Computed values

* half-monolayer (2×1) phase of O in triply coordinated sites on Mo(110), N atom (in N2; bonded to N, and to Mo of the surface) of reacted N2O (split into N2 (on Mo) and O (on Mo)), adsorbate coverage of 0.89 per nm²: r2SCAN ΔSCF on r2SCAN+rVV10 geometries (remark: other products may be lower) N 1s core-level binding energy relative to E$_F$ (calibrated against one experimental peak) 400.26 eV
* interstitial H in a-InGaZnO$_4$ at a reduced density of 4.75 g/cm³, structure 3, 168 atoms per cell: DFT-HSE06 (remark: a learned potential made the glass; not checked against measurements; the RPA puts such levels lower in energy) thermodynamic transition level (+1/-1) below E$_C$ (most favorable site per charge state, only hydride configurations at q = -1) -0.56 eV, CTL (+1/-1) depth from the CBM, most stable site at each charge -0.40 eV